Simulation summary

## LaPdPb2 (space group Cmcm)
HSE12+SOC results
computed VBM–CBM gap: 0.00 eV

## Cu$_3$AsS$_3$Se (space group Cm)
vdW-DF2 results
computed VBM–CBM gap: 0.00 eV

## CuGaTi2O6 (space group R3), -3.6% biaxial strain in the (10-10) plane
HSE06 results
computed VBM–CBM gap: 1.92 eV

## BaCu$_3$O$_4$ (space group Cmmm), uniaxially strained by +0.75% along [001]
HSE06 results
remark: doubtful
computed VBM–CBM gap: 2.64 eV

## GeSi10C5 (space group P3m1)
HSE06 results
computed VBM–CBM gap: 0.00 eV

## ordered HgS0.25Se0.25Te0.5 (space group #42)
PBEsol results
computed VBM–CBM gap: 0.00 eV

## Ti$_2$H$_3$Br$_3$ (space group Amm2)
r2SCAN+D3(BJ) results
computed VBM–CBM gap: 0.00 eV

## CaCu2In2S5 (space group P1)
HSEsol results
computed VBM–CBM gap: 1.21 eV

## Au$_3$PdIn$_2$ (space group P3m1)
v2-sregTM results
computed VBM–CBM gap: 0.00 eV

## InGa3Al4As8 (space group C2)
HSE06 results
computed VBM–CBM gap: 1.68 eV

## δ-AuSn (space group P63/mmc), -2% biaxial strain in the (0001) plane
AM05 results
computed VBM–CBM gap: 0.00 eV
experiment: unstrained AuSn (B8_1, P63/mmc): band gap 0 eV (a metal, no gap)

## NbRhCoCu (space group F$\bar{4}$3m)
HSE06 results
computed VBM–CBM gap: 0.00 eV

## HfRu2Cu (space group P4/mmm), at 4 GPa
PBEsol+DMFT results
computed VBM–CBM gap: 0.00 eV

## NiSeBr (space group C2/m)
HSE06 results
computed VBM–CBM gap: 0.80 eV

## PbCd$_3$S$_4$ (space group Pm), +1.5% (001) biaxial strain
HSE06 results
computed VBM–CBM gap: 1.64 eV

## Ti$_2$IrAl$_5$ (space group C2/m)
HISS results
computed VBM–CBM gap: 0.00 eV

## Heusler FeCo2Ge (space group Fm-3m), -3% biaxial strain in the (110) plane
PBEsol+DMFT results
computed VBM–CBM gap: 0.00 eV

## ScBr2I (space group C2/m), -1.2% biaxial strain in the (001) plane
LDA results
computed VBM–CBM gap: 2.33 eV

## CdSn$_5$Te$_6$ (space group C2/m)
r²SCAN results
computed VBM–CBM gap: 0.00 eV

## SnGe3Se2Te2 (space group Pm)
rev-vdW-DF2 results
computed VBM–CBM gap: 0.00 eV

## Tl$_2$GeSe$_3$ (space group P$\bar{1}$)
WC results
computed VBM–CBM gap: 1.09 eV
experiment: band gap 1.7 eV (triclinic)

## BeCuGaSe$_3$ (space group Cc), -0.5% (001) biaxial strain
GLLB-SC results
computed VBM–CBM gap: 2.17 eV

## Al2SnTe (space group I-42d)
HSE06 results
computed VBM–CBM gap: 1.66 eV

## CdAl$_2$GeO$_6$ (space group P$\bar{3}$m1), same cell size and shape as ZnAl$_2$GeO$_6$
HSE06+D3(BJ) results
computed VBM–CBM gap: 0.78 eV

## Sc2PSb (space group P63/mmc)
HSE06 results
computed VBM–CBM gap: 0.00 eV

## cubic PdSe$_2$, pressurized to 2 GPa
PBEsol results
computed VBM–CBM gap: 0.00 eV
experiment: PdSe2 (Pbca) at ambient pressure: band gap 0.4 eV (thermal gap)

## Li9BiSb2 (space group Immm)
DD-r2SCANH results
remark: doubtful: the step to a band edge, which was taken from another method's bands, may not hold here
computed VBM–CBM gap: 1.41 eV

## B2Br3I3 (space group Pm), at 6 GPa
vdW-DF3-opt1 results
computed VBM–CBM gap: 1.95 eV

## Zn3FeS4 (space group I-42m)
HSE06 results
remark: doubtful
computed VBM–CBM gap: 2.45 eV

## In$_2$Cu$_2$BiSb (space group P$\bar{4}$m2), pressurized to 2 GPa
HSE06 results
computed VBM–CBM gap: 0.00 eV

## BaSrPt2Al3 (space group Cm)
HSEsol results
computed VBM–CBM gap: 0.00 eV

## C4H5BrN2O (space group P-1), at 3 GPa
HSE06+D3(BJ) results
computed VBM–CBM gap: 4.65 eV